PBE+D3(BJ) gives a (110)-oriented zinc blende cadmium selenide surface (6.4 Å film) (remark: doubtful: it includes the strain energy of another functional's geometry) a surface energy σ of 0.48 J/m².

DFT (PBEsol) predicts that a (0001)-oriented SnMn<sub>3</sub> surface in P6<sub>3</sub>/mmc, #194 (8.5 Å film) has a net magnetic moment μ of 1.62 μB per atom.

DFT (PBEsol) gives a (11-20)-oriented MoNaO<sub>2</sub> surface in R-3m, #166 (5.7 Å film) a conduction band minimum below the vacuum level of 2.01 eV.

PET-OMat-S (machine-learned potential) gives a (11-20)-oriented bismuth-I surface (11.3 Å film) a surface energy σ of 0.54 J/m². When Bi (phase not stated) is measured, the mean surface energy is 0.5 J/m² (513 K).

GFN1-xTB (tight binding) predicts that V substituting for Mo in a sheet of MoSe2 (8.33% V) has a calculated widest DOS gap near the Fermi level E<sub>F</sub> of 0.769 eV and a calculated E<sub>gap</sub> (HOMO-LUMO) of 0.000 eV.

HSE06@PBE predicts that a 2D sheet of SnSSe in P3m1, #156 (2 layers) has a calculated E<sub>g</sub> (direct) of 1.838 eV.

DFT (PBEsol) gives a (11-20)-oriented WSiC<sub>2</sub> surface in R3m, #160 (7.7 Å film) a surface energy σ of 2.18 J/m².

DFT (PBEsol) predicts that a (11-20)-oriented lonsdaleite silicon surface (9.6 Å film, hydrogen-capped) has a surface energy referenced to the bulk and molecular H<sub>2</sub> of 0.197 J/m².

PET-OMAD-S+D3(BJ) (machine-learned potential) gives a 2D sheet of ordered Hf<sub>0.5</sub>Zr<sub>0.5</sub>S<sub>1.25</sub>Se<sub>0.75</sub> in Cm, #8 (1 layer) an energy of cleavage of 0.68 J/m².

DFT-LDA predicts that neutral interstitial N (N<sub>i</sub>) in rock salt yttrium monosulfide in Fm-3m, #225 (32-atom cell) has an electronic DOS in a window of about ±0.4 eV centered on the Fermi energy of 0.419 states/eV per atom.

r2SCAN meta-GGA predicts that a neutral Ge monovacancy (V<sub>Ge</sub>) (site 5 of 6) in ordered Ge<sub>0.75</sub>Si<sub>0.25</sub> in P3m1, #156 (32-atom cell, Ge-rich) (remark: doubtful) has an E<sub>form</sub> of 2.61 eV.

r2SCAN meta-GGA gives ordered Ba<sub>0.5</sub>Sr<sub>1.5</sub>H<sub>3</sub>NSe<sub>6</sub> in P-6, #174 a mean atomic volume of 22.7 Å^3/atom.